Computed values

ferroelectric orthorhombic HfO$_2$, Lu dopant on a Hf site, charge +1, spin 1, about C1 symmetry, nucleus: O with 3 Hf at 2.07 to 2.17 Å, 2.73 Å from the atom with the most spin | r²SCAN on HSE06 geometries (remark: a lower, rearranged state exists; the electron may be partly the host's own) | ¹⁷O quadrupole coupling constant: 0.79 MHz | Voronoi atomic spin population ρ: 0.063 electrons
wurtzite OZn (space group P6$_3$mc, #186), vacant Zn site neighboring a S dopant on an O site, charge -1, spin 1/2, about Cs symmetry, nucleus: O with 3 Zn at 1.89 to 1.90 Å, 3.01 Å from the atom with the most spin, mean of 2 alike | r²SCAN on HSE06 geometries (remark: this charge is never the stable one) | ¹⁷O quadrupole coupling constant: 2.54 MHz | Voronoi atomic spin population ρ: 0.107 electrons
alpha-Al2O3 (space group R-3c), Tc on Al's site, charge 0, spin 1, about C1 symmetry, nucleus: O with 3 Al at 1.83 to 1.98 Å and 1 Tc at 2.00 Å, 2.0 Å from the atom with the most spin | r²SCAN on HSE06 geometries | ¹⁷O quadrupole coupling constant: 2.60 MHz | Voronoi atomic spin population ρ: 0.090 electrons
monoclinic O$_2$Zr (space group P2$_1$/c, #14), Bi dopant on a Zr site, charge 0, spin 1/2, about C1 symmetry, nucleus: O with 3 Zr at 2.16 to 2.27 Å and 1 Bi at 2.28 Å, 2.28 Å from the atom with the most spin | r²SCAN on HSE06 geometries (remark: this charge is never the stable one) | ¹⁷O quadrupole coupling constant: -2.08 MHz | Voronoi atomic spin population ρ: 0.095 electrons